| Compound | Symmetry | Case | Theory | Remark | Result |
|---|---|---|---|---|---|
| orthorhombic boron trisulfide | Cmc2₁ | - | MACE-MPA-0 (machine-learned potential) | - | lowest optical phonon at the zone centre (negative if imaginary) 135.3 cm⁻¹ |
| triclinic HgAgNaSiSeTe₃ | P1 | - | PET-OMat-S (machine-learned potential) | doubtful: the cell and its end members may not have kept one structure | energy of mixing from Ag2HgSiSeTe3 and Na2HgSiSeTe3 in the Cm structure 10.05 meV/atom |
| cubic aluminum orthoniobate | F4̄3m | - | HISS | - | calculated smallest direct gap 7.367 eV |
| cubic ZrCa₆Se₈ | Fm3̄m | (111) in-plane biaxial strain of -1.2% | PET-OMat-S (machine-learned potential) | - | energy relative to the unstrained cell 2.032 meV/atom; mean in-plane stress, positive in tension -0.998 GPa |
| rhombohedral BiTlAg₂Cl₆ | R3 | ε_biax = +3% in the (0001) plane, all other strains zero | WC | - | calculated smallest direct gap 2.567 eV |
| monoclinic CdLi₂SiSeSTe₂ | Cm | - | r2SCAN meta-GGA | - | highest zone-centre vibration of the computed cell 468.0 cm⁻¹; energy of mixing from Li2CdSiSe2Te2 and Li2CdSiS2Te2 in the Fmm2 structure -1.249 meV/atom |
| monoclinic ordered AgAuSe₀.₂₅S₀.₇₅ | Cm | - | HSE06 hybrid DFT | - | density 7.612 g/cm³; mean distance to the nearest neighbour 2.402 Å; lattice constant a 9.035 Å; lattice constant b 12.02 Å; lattice constant c 6.235 Å; β of the conventional cell 116.1 ° |
| trigonal ordered Hf₀.₂₅Zr₀.₂₅Ti₀.₅S₂ | P3m1 | uniaxial strain ε = -3% along [112̄0] | rev-vdW-DF2 | doubtful: the gap is so narrow that the bands may be crossed or inverted | calculated smallest direct gap 0.297 eV |